Calculated properties

compound; functional; remark; diffusion barrier of the P_IrV_Ir pair [eV]
bulk diffusion of P in Ir; r2SCAN; this method missed its lab check; 1.55